DFT results

Within r2SCAN+rVV10, SiH2Cl2 adsorbed on GaN(0001), with three F for every four top Ga atoms (coverage 0.95 per nm², intact) (remark: the slab has an unscreened polarization field; at best metastable, as a reacted form is lower in r2SCAN+rVV10; a bond of the surface opens) is found to have a deformation energy of the surface of 2.75 eV, an energy cost of distorting the adsorbate from its free geometry to its adsorbed geometry of 2.57 eV, an interaction energy of adsorbate and substrate frozen in their adsorbed geometries of -6.73 eV, an adsorption energy contribution from nonlocal vdW correlation of -0.39 eV, an adsorption-induced change in zero-point energy of 0.05 eV and a highest harmonic ν̃ of the adsorbate of 2356 1/cm.